clean (110) surface of tungsten, one impact of a neutral 5 eV F atom, 0 K slab, normal-incidence trajectory whose line lies 0.87 Å from one W at the top and 0.84 Å from another W 2.1 Å under the top
functional: r²SCAN molecular dynamics
remark: not checked against measurements; one trajectory, not a mean
final kinetic energy of the scattered F atom: 1.90 eV
reflected F energy as a percentage of its incident energy: 38.1 %
θ_out of reflected F w.r.t. the surface normal: 39 degrees
angle between the incoming and outgoing velocity vectors of the reflected fluorine: 141 degrees